Computed values

[DD-PBE0 on HSE06 geometries] monoclinic hafnium(IV) oxide, nearest-neighbor F_O–Nb_Hf pair, charge +1, spin 1/2, on the O site with 3 Hf at a mean 2.08 Å, about C1 symmetry, nucleus: Hf with 7 O at 2.04 to 2.25 Å, 3.37 Å from the atom with the most spin (remark: hardly checked against measurements for such a metal; the isotropic part lacks core polarization): isotropic hyperfine coupling constant of ¹⁷⁷Hf = 17.8 MHz, ¹⁷⁷Hf anisotropic hyperfine parameter b (A∥ = a + 2b) = 0.55 MHz